DFT results

[harmonic transition-state theory on RPBE//rev-vdW-DF2] the reaction cyclo[C(CCH)CHCHCHCHCH]* → cyclo[C(CCH)CCHCHCHCH]* + H* on Mo(110): log10 of the forward rate constant in s⁻¹ (200 °C) = 3.2, log10 of the forward rate constant in s⁻¹ (300 °C) = 4.9, log10 of the forward rate constant in s⁻¹ (400 °C) = 6.2, log10 of the backward rate constant in s⁻¹ (300 °C, per site at unit coverages) = 5.7, log10 of the reaction probability per collision from the gas (300 °C) = 0.0
[harmonic transition-state theory on RPBE//rev-vdW-DF2] cyclo[CCHCH2CHCHCHCH2CH]_ad + O_ad → cyclo[CCCH2CHCHCHCH2CH]_ad + OH_ad on the (111) surface of Rh: log10 of the forward rate constant in s⁻¹ (200 °C, per site at unit coverages) = 0.1, log10 of the forward rate constant in s⁻¹ (300 °C, per site at unit coverages) = 2.5, log10 of the forward rate constant in s⁻¹ (400 °C, per site at unit coverages) = 4.1, log10 of the backward rate constant in s⁻¹ (300 °C, per site at unit coverages) = 3.8
[harmonic transition-state theory on r2SCAN+rVV10//rev-vdW-DF2] reaction Ru(tmm)(CO)3* → Ru(CH2C(CH)CH2)(CO)3* + H* on Ru(0001) precovered with 7.5 H per nm², 1.59 nm² cell, tmm: trimethylenemethane (remark: the same calculation in rev-vdW-DF2 missed its lab check on clean surfaces' barriers; an adsorbed state may be short-lived; may be too fast, as any rise to the separated fragments isn't counted): log10 of the forward rate constant in s⁻¹ (200 °C) = 11.3, log10 of the forward rate constant in s⁻¹ (300 °C) = 11.7, log10 of the forward rate constant in s⁻¹ (400 °C) = 11.9
[harmonic transition-state theory on rev-vdW-DF2] acac_ad + H2O_ad → Hacac_ad + OH_ad on the (111) surface of Ir, Hacac: acetylacetone (enol), acac: acetylacetonate (remark: this method missed its lab check on barriers): log10 of the forward rate constant in s⁻¹ (200 °C, per site at unit coverages) = 8.0, log10 of the forward rate constant in s⁻¹ (300 °C, per site at unit coverages) = 8.7, log10 of the forward rate constant in s⁻¹ (400 °C, per site at unit coverages) = 9.2
[harmonic transition-state theory on RPBE//rev-vdW-DF2] reaction Al(CH3CH(CH2)CH3)3* → Al(CH3CH(CH2)CH3)2* + CH3CH(CH2)CH3* on Al/Ni-terminated NiAl(110) precovered with 3.0 (Cp) per nm², surface cell area 1.64 nm² (remark: it may split as it lands; the barrier may be too high, as the path starts above the reactants' lowest state; the saddle has no imaginary mode on a rigid slab; may be too fast, as any rise to the separated fragments isn't counted; the reactant is unbound in this method, so this means little): log10 of the forward rate constant in s⁻¹ (200 °C) = -21.6, log10 of the forward rate constant in s⁻¹ (300 °C) = -16.0, log10 of the forward rate constant in s⁻¹ (400 °C) = -12.1
[harmonic transition-state theory on rev-vdW-DF2] the reaction CH3N(CH2)CH3* → CH3N(CH2)CH2* + H* on Al/Ir-terminated IrAl(110) (remark: this method missed its lab check on barriers): log10 of the forward rate constant in s⁻¹ (200 °C) = 8.1, log10 of the forward rate constant in s⁻¹ (300 °C) = 8.8, log10 of the forward rate constant in s⁻¹ (400 °C) = 9.4, log10 of the backward rate constant in s⁻¹ (300 °C, per site at unit coverages) = 3.5